Calculations on antisite C on the Si sublattice next to Mg replacing Si in 4H-SiC (Si h site and Si k site, spin polarization 2 μB at q=0, 1 μB at q=-1, metastable atomic arrangement at q=-1) with DD-r2SCAN (remark: the spin is unsure; the carrier changes its orbital on the way; from an extrapolated curve; such barriers missed their lab check, and real ones can be far lower) yield a classical barrier to electron trapping by the defect in charge state 0, from configuration-coordinate curves of 2.44 eV.

Calculations on the Si-O pair (Si on Cu's site and interstitial O) in Cu-Al compound CuAl₂ in #140 (θ-phase, 96 lattice sites per supercell, pair distance 3.09 Å, sharing 2 host neighbours, O sitting next to 4 Al atoms) with DFT-r2SCAN (remark: not checked against measurements; the lone Si has another site of nearly the same energy) yield an E_b (positive if bound) of 0.007 eV.

With DD-PBE0 on HSE06 geometries, we obtain for a substitutional Sn atom next to Ni at an interstitial site in diamond cubic Si in #227 (charge +1, spin 1/2, about Cs symmetry, nucleus: Si with 4 Si at 2.34 to 2.36 Å, 4.57 Å from the atom with the most spin, mean of 2 alike) (remark: sensitive to the k-mesh) an integrated spin magnetization in the atom's Voronoi volume of 0.020 electrons.

With transition-state theory on r2SCAN on r2SCAN+rVV10 geometries, we obtain for one N2 molecule in GeSe (amorphous) (remark: not checked against measurements; a learned potential made the glass; uncertain by an order of magnitude or more; a real film may be far more permeable; in some cells a lower path may be missing, or the top is approximate, as no saddle converged, or the barrier is only a lower bound for its path) a log10 permeability in mol/(m s Pa) at 25 °C (dilute-gas limit, median of 5 cells) of -45.2, a log10 permeability in mol/(m s Pa) at 200 °C (dilute-gas limit, median of 5 cells) of -34.0 and a log10 permeability in mol/(m s Pa) at 400 °C (dilute-gas limit, median of 5 cells) of -28.3.

Calculations on the reaction Ru(CO)5* → Ru(CO)4* + CO* on Al-terminated RuAl(100) precovered with 6.2 CO per nm² (1.61 nm² cell) with harmonic transition-state theory on RPBE//rev-vdW-DF2 (remark: may be too fast, as any rise to the separated fragments isn't counted; the reactant is unbound in this method, so this means little) yield a log10 of the forward rate coefficient in s⁻¹ at 200 °C of 13.0, a log10 of the forward rate coefficient in s⁻¹ at 300 °C of 13.1 and a log10 of the forward rate coefficient in s⁻¹ at 400 °C of 13.1.

Calculations on an O atom (bonded to 2 Ga and 1 Zn; 3.51 Å from the defect) at an O vacancy (charge 0; the missing O was bonded to 3 Ga; nearest metals Ga at 1.6 Å, Ga at 1.7 Å, Zn at 3.4 Å, Zn at 3.4 Å and Ga at 3.5 Å) in a-Ga-Zn-O (cation ratio Ga:Zn = 2:1) with LAK on r2SCAN geometries (remark: such values missed their lab check; a learned potential made the glass; includes a lasting rearrangement of the glass) yield a nuclear quadrupole coupling constant C_Q of ¹⁷O of 5.28 MHz.

Calculations on the elementary step Ni(PF₃)* → Ni* + PF₃* on the Al-terminated Ni₂Al₃(101̄1) slab with optB88-vdW//rev-vdW-DF2 (remark: this method puts whole depositions too far uphill; an adsorbate has partly split) yield a Δ_rE for separately adsorbed species of -0.28 eV.

With RPBE//rev-vdW-DF2, we obtain for HI* → H* + I* on PF₃-precovered Ir(111) (2.9 PF₃/nm²) (surface cell area 1.03 nm²) (remark: not checked against measurements) a Δ_rE for separately adsorbed species of -1.44 eV.

Calculations on Mg on Ga's site next to Si on Ga's site in beta-Ga2O3 in C2/m (charge +1, spin 1/2, on the Ga site with 4 O at a mean 1.84 Å and the Ga site with 6 O at a mean 2.00 Å, about C1 symmetry, nucleus: Ga with 4 O at 1.81 to 1.92 Å, 1.92 Å from the atom with the most spin) with r2SCAN on HSE06 geometries (remark: the isotropic part lacks core polarization; in a test radical the isotropic part was over 25% off the all-electron value) yield a gallium-69 contact hyperfine constant of -78.6 MHz and a dipolar hyperfine coupling T(⁶⁹Ga) (A∥ = A_iso + 2T) of 1.59 MHz.

Calculations on S-substituted BP (F-43m, P-site dopant fraction 3.12%, dopant concentration 1.3×10²¹ cm⁻³) (periodically repeated neutral dopants, lattice constants fixed at the undoped r2SCAN values, no SOC) with TASK on r2SCAN geometries (remark: the same calculation in HSE06 missed its lab check) yield a computed host band gap change from the same number of free electrons alone (jellium countercharge, no dopant atoms) of -0.019 eV, an optical effective mass m*_opt of the dopant-free host with as many extra electrons and a uniform neutralizing background of 0.386 mₑ and an unscreened plasma energy ħω_p of the undoped host at the same electron density in jellium of 2.19 eV.

Calculations on defect complex of an oxygen vacancy and an added hydrogen atom near the a-ZrO₂/a-Al₂O₃ heterointerface (a-ZrO₂ side of interface 1, d = 1.8 Å) with DFT-HSE06 (remark: one site in one model; the passivant doesn't stay bonded at the defect; its depth differs with its charge) yield a net spin moment, q = +3 of 0.00 Bohr magnetons, a length of the shortest bond formed by the H atom, with O, charge state +3 of 0.997 Å and an IAO-based partial atomic charge on H at total charge +3 of 0.36 e.

With DFT-HSE06, we obtain for Mn replacing Ce in ceria (CeO₂) in #225 (remark: less sure for a partly filled d or f shell; r2SCAN misplaces the host's 4f levels; the host's gap may be too narrow; this method missed its lab check) a transition level ε(2+/1+) measured from the VBM of 0.85 eV, a transition level ε(2+/1+) measured down from the CBM of 2.78 eV, a transition level ε(1+/1−) measured from the VBM of 1.31 eV and a transition level ε(1+/1−) measured down from the CBM of 2.32 eV.

Calculations on a C atom (in C11H10Co2O5; bonded to O and Co; C-O 1.14 Å, C-Co 1.75 Å) of the adsorbed product of the step CCTBA → CO* + C11H10Co2O5* (CCTBA dissociates at its Co-C bond) on bare Pt(111) (coverage 0.94 per nm²) with r2SCAN on r2SCAN+rVV10 geometries (remark: the program warned about the relaxation's electronic state; the product may have lower forms) yield a ground-state Bader charge of C of 1.02 e, a Q_Bader of C (final state, incl. core-hole charge) of 0.40 e and a screening electrons gained by the adsorbate with the core hole (Bader count, which overstates charge transfer) of 0.97.

With r2SCAN+rVV10//rev-vdW-DF2, we obtain for CH₃OH* → CH₂OH* + H* on Ru(0001) at a DMBD precoverage of 1.3 nm⁻² (1.59 nm² cell, dmbd: 2,3-dimethylbutadiene) (remark: the same calculation in rev-vdW-DF2 missed its lab check on clean surfaces' barriers; any barrier to entering the layer is left out) an E_a,app (from the gas-phase reactant) of -0.09 eV.

Calculations on O interstitial near the amorphous HfO₂/amorphous In₃GaZn₂O₈ interface (a-In₃GaZn₂O₈, 4.3 Å from interface 2, neighbours 1 In + 2 O at q = +2, 3 In + 1 Zn at q = -2) with DFT-HSE06 (remark: one site in one model; a metastable level; the glass itself may hold the carrier; includes a wider rearrangement of the stack; not converged with the cell's size; this method missed its lab check; includes rebonding) yield a total mass-weighted displacement, 0/-1 of 19.2 amu^½ Å.

With r2SCAN+rVV10//rev-vdW-DF2, we obtain for the surface dissociation step CH₂CH* + * → CH₂C* + H* on Hf/N-terminated HfN(100) (remark: the same calculation in rev-vdW-DF2 missed its lab check) an activation energy (E_a) relative to the adsorbed reactant state of 1.20 eV.

Calculations on the band of the Si-O stretch of OH bonded to Hf and Si (one mode per cell) at the reacting site after the step Hf-O-H* + TiCl4 → Hf-O-TiCl3* + HCl (earlier: HfCl4 binds at O-H and loses Cl as HCl, then H2O replaces the grafted group's Cl with OH, releasing HCl (three times)) on hydroxylated α-cristobalite SiO₂(101) (single silanols, 4.9 OH/nm²) (cell area 1.6 nm²) with DFT-PBEsol (remark: not checked against measurements; the product may have lower forms; less sure, as it couples to atoms that were held) yield a surface-normal component of the infrared intensity per cell of 0.7 km/mol.

Calculations on the reaction O-ZnEt* + O → O-ZnO* + Et (ligand's substitution by a radical; following O-H* + ZnEt2 → O-ZnEt* + C2H6; the grafted Zn is bonded to one O and one OH of the surface) on hydroxylated wurtzite ZnO(0001), with 5.6 bridging OH per nm² (1.08 nm² cell) with RPBE//r2SCAN+rVV10 (remark: not checked against measurements; other bonds change too; the polar slab has an unscreened field) yield a reaction energy with both reactants and products at infinite separation of -1.54 eV.

With r2SCAN+rVV10, we obtain for the reaction Al* + 3 HCl(g) + 2 NMe3(g) → Al vacancy holding 3 H + AlCl3(NMe3)2(g) at a top Al atom (originally bonded to 3 O) on pristine α-Al₂O₃(0001) (1.37 nm² surface cell) (remark: not checked against measurements) a total reaction energy per atom removed of -4.11 eV.

With HSE06 + a hydrogenic model with r2SCAN's band mass, we obtain for P replacing Te in Bi₃SbTe₆ in #166 (chemically ordered alloy, 6c position with a first shell of 3 Bi at a mean radius of 3.07 Å) (remark: spin-orbit coupling matters here, and is left out; this method missed its lab check) a transition level ε(0/1−) measured from the VBM of 0.00 eV and a transition level ε(0/1−) measured down from the CBM of 0.72 eV.

Calculations on a C atom (bonded to 2 H, C and Zn, and to Ni of the surface) of intact adsorbed ZnEt2 on bare NiSi(010), in the setting Pnma, whose b is the shortest axis (coverage 0.44 per nm²) with PBEsol ΔSCF on r2SCAN+rVV10 geometries (remark: its lab check passed, but had no case like this; the thin slab distorts; the surface is metastable, as it has a lower form; at best metastable, as a reacted form is lower) yield a C 1s BE (vs. E_F, one-point calibration to experiment) of 283.66 eV.

With LAK on r2SCAN geometries, we obtain for a Ga atom (bonded to 4 O; 3.92 Å from the defect) at an O vacancy with one H 3.2 Å away (charge -1; as H on metal; the missing O was bonded to 3 Ga; the metals nearest to the vacant site are Ga at 1.6 Å, In at 1.8 Å, Ga at 2.1 Å, Ga at 3.1 Å and Ga at 3.4 Å) in a-In-Ga-O (cation ratio In:Ga = 1:5) (remark: such values missed their lab check; a learned potential made the glass; metals trap two of the electrons, and in HSE06 such forms are almost never as stable as charge +1) a ⁷¹Ga QCC (C_Q) of 9.3 MHz.

Calculations on gaseous BCl3(AsH3) (name: (arsine)trichloroboron) with binary-encounter-Bethe (BEB) theory on G0W0 levels//ωB97X-D3(BJ) (remark: not checked against measurements) yield a total electron-impact ionization cross section Q_ion(100 eV) of 16.7 Å², a total electron-impact ionization cross section Q_ion(200 eV) of 12.6 Å², a total electron-impact ionization cross section Q_ion(500 eV) of 7.11 Å² and a total electron-impact ionization cross section Q_ion(1000 eV) of 4.23 Å².

With r2SCAN + T-matrix and Boltzmann transport, we obtain for Cr on In's site in zinc-blende InAs in F-43m (charge +1, 2 unpaired electrons, no free-carrier scattering, 1e20 defects/cm³) (remark: this method missed its lab check on dopants that give free carriers; the defect's scattering is probably a little low; leaves out scattering by the defect's spin or reorientation; the host's gap nearly or wholly closes in this functional) a lattice thermal conductivity (LTC) at T = 200 K of 23.1 W m-1 K-1, a lattice thermal conductivity (LTC) at T = 400 K of 12.4 W m-1 K-1 and a lattice thermal conductivity (LTC) at T = 600 K of 8.15 W m-1 K-1.

With harmonic transition-state theory on r2SCAN+rVV10//rev-vdW-DF2, we obtain for SiH₃Cl* → SiH₃* + Cl* on the Si-terminated tetragonal WSi₂(112) surface with 9.6 CO/nm² preadsorbed (surface cell area 1.24 nm²) (remark: the same calculation in rev-vdW-DF2 missed its lab check on clean surfaces' barriers; the layer has a lower arrangement that the search missed; the surface itself rearranges; counts from the reactant's rearranged layer; the top may be too high, as its layer is in a higher form than the reactant's; the search may have missed a lower arrangement of the layer; may include a further rebuilding of the surface; the layer is metastable) a log10 of the reactive sticking coefficient at 300 °C, neglecting site blocking by the layer of -12.2.

With r2SCAN+rVV10, we obtain for one H2 molecule in amorphous La2Si2O7 (at one cell's bottleneck, in a ring of 2 La, 3 Si and 5 O atoms, centred 0.85 Å from the nearest atom of the undisturbed glass, closest contact H to O 2.03 Å) (remark: not checked against measurements; a learned potential made the glass; bonds of the glass change) a permeation energy barrier ΔE_perm (top of the easiest pathway through the glass, with the free gas as zero) of 1.03 eV, an E_TS − E_min for diffusion (TS: highest point of the easiest path through the glass, min: lowest-energy site) of 1.15 eV and a ZPE correction to the permeation barrier of 0.17 eV.

With r2SCAN on r2SCAN+rVV10 geometries, we obtain for the reaction Si-CH3 + H2S → Si-SH + CH4 of one molecule with one Si-CH3 bond in carbon-doped oxide (SiCOH) with one CH3 for every three Si (amorphous Si₃₀C₁₀O₅₅H₃₀ model) (for the bond that gave the lowest TS in the search) (remark: barely checked against measurements; the glass is a bond-switching model; probably about 0.2 eV too low, to judge by coupled cluster on molecules) a transition-state energy above the molecule's lowest state beside the bond of 2.45 eV.

With RPBE, we obtain for diffusion of the interstitial B along the (011) twin boundary in C54 TiSi2 (with a the shortest axis and c the longest) (remark: not checked against measurements) a segregation energy referenced to the identical defect in bulk TiSi₂ (negative values favor segregation) of -0.09 eV.

With r2SCAN + T-matrix and Boltzmann transport, we obtain for As replacing Zn in cubic ZnTe (q = +1, defect density 1×10²⁰ cm⁻³, without phonon-carrier scattering) (remark: this method missed its lab check on dopants that give free carriers; the defect's scattering is probably a little low) a mean defect scattering rate of 0.5 THz phonons of 0.74 ns⁻¹, a mean defect scattering rate of 1 THz phonons of 40 ns⁻¹, a mean defect scattering rate of 1.5 THz phonons of 63 ns⁻¹ and a mean defect scattering rate of 2 THz phonons of 32 ns⁻¹.

Calculations on Au interstitial in a-MoN (initially placed in the largest voids and relaxed, averaged over sites) with DFT-r2SCAN (remark: a learned potential made the glass) yield an Au Bader charge at the local minimum of -0.43 e, a volume enclosed by the zero-flux surfaces around Au at its equilibrium site of 19.4 Å3, a magnetic moment of Au at rest (not at a saddle point) of 0 Bohr magnetons and a nearest-neighbor distance of Au in the relaxed structure of 2.32 Å.

Calculations on an O atom (neighbours Ga at 1.85 Å (which has 4 O), Zn at 1.93 Å (4 O), Zn at 1.96 Å (4 O); 3.1 Å from the defect) at an O vacancy (charge 0; the missing O was bonded to 4 Zn; nearest metals Zn at 1.6 Å, Zn at 1.7 Å, Zn at 1.9 Å, Zn at 2.4 Å and Zn at 3.1 Å) in a-Ga-Zn-O (cation ratio Ga:Zn = 1:5) with LAK with a full core hole on r2SCAN geometries (remark: such values missed their lab check; a learned potential made the glass) yield an O K-edge absorption onset shift relative to the same atom without the defect of -0.14 eV and an O K-edge NEXAFS centroid shift referenced to the same atom without the defect of 0.23 eV.

Calculations on the reaction Si₃H₈* → SiH₃SiH₂* + SiH₃* on Si-terminated tetragonal MoSi₂(112) precovered with 2.4 (CH₃)₃CN per nm² (surface cell area 1.65 nm²) with harmonic transition-state theory on rev-vdW-DF2 (remark: this method missed its lab check on clean surfaces' barriers; the barrier may be too high, as the path starts above the reactants' lowest state; the layer rearranges into a higher form than its reference, and a lower one may exist; only an estimate, as no saddle converged) yield a log10 of the forward rate coefficient in s⁻¹ at 200 °C of -3.8, a log10 of the forward rate coefficient in s⁻¹ at 300 °C of -1.1, a log10 of the forward rate coefficient in s⁻¹ at 400 °C of 0.8, a log10(k_rev/s⁻¹) at 300 °C, per site at unit coverages of -4.3 and a log10 of the reactive sticking coefficient at 300 °C, neglecting site blocking by the layer of -14.4.